La2Cu2O5 (space group Pbam), W substituting for La, 1 in 8 by TM => DOS near E_F (about ±0.4 eV) 0.201 states/eV per atom
Mg₄NiCu₂ (space group #166), neutral magnesium antisite on the nickel site (Mg_Ni), 28-atom simulation cell by OFR2 => DOS near E_F (about ±0.4 eV) 0.361 states/eV per atom
Na₃BrI₂ (space group #71), neutral sodium vacancy (V_Na) (site 2 of 2), 30-atom simulation cell by hybrid DFT (HSE06) => calculated widest band gap in the vicinity of the Fermi level 4.448 eV, calculated HOMO-LUMO gap 0.023 eV, largest local magnetic moment (spin contribution) 0.207 Bohr magnetons
Fe3Te4 (space group R-3), Cl substituting for Te (3-fold site), 1 in 16 by GAM (remark: doubtful: it includes the strain energy of another functional's geometry) => substitutional energy -0.85 eV
La₃PSe₂ (space group #71), neutral phosphorus antisite on the selenium site (P_Se), 30-atom simulation cell by DFT (PBEsol) => DOS near E_F (about ±0.4 eV) 0.436 states/eV per atom
copper molybdate-III, (001) surface, slab thickness = 11.6 Å by hybrid DFT (HSE06) (remark: not the ground state; doubtful: two programs disagree under PBEsol) => magnetization M 0.17 μB/atom
Mg₂Ga (space group #190) by DFT (r2SCAN) (remark: doubtful) => DOS near E_F (about ±0.4 eV) 0.288 states/eV per atom
Co₂PdNi₂ (space group #166), (101̄1) surface, slab thickness = 4.4 Å by TM => magnetization M 1.10 μB/atom
CaMgPt₂Al₂ (space group #164), (101̄0) surface, slab thickness = 11.4 Å by MACE-MPA-0 (machine-learned potential) => surface energy 1.44 J/m2
Au₄Sn₂Bi₃ (space group #12) by DFT (PBEsol) => minimum optical phonon frequency ω_min at the Γ point (imaginary modes negative) 26.30 cm⁻¹
Fe₄Se₃S₃ (space group #155) by PBEsol+DMFT => maximum long-time d-shell magnetic moment in the paramagnetic phase 0.506 Bohr magnetons, largest instantaneous d-electron local moment 1.744 Bohr magnetons, quasiparticle mass renormalisation 1.478
FrKI₂ (space group #166) by hybrid DFT (HSE06) => calculated minimum direct band gap 4.555 eV, reciprocal of the direction-averaged inverse hole effective mass 1.210 m_0
SrMgAu₅ (space group #119), (100) surface, slab thickness = 10.7 Å by rev-vdW-DF2 => work function 4.69 eV
YCu₆Ge₂ (space group #123), neutral boron in an interstitial position (Bᵢ), supercell size: 36 atoms, reference: pure elements by PET-MAD-S 1.6 (machine-learned potential) => energy of formation 1.42 eV
Co₂Pt (space group #139), (110) surface, slab thickness = 3.7 Å by BEEF-vdW => DOS near E_F (about ±0.2 eV) 1.200 states/eV per atom, spin polarization ratio near the Fermi energy -69.38 %, largest local magnetic moment (spin contribution) 1.930 Bohr magnetons
Al₂CO (aluminum monoxycarbide) (space group #122) by LAK => reciprocal of the direction-averaged inverse hole effective mass 1.364 m_0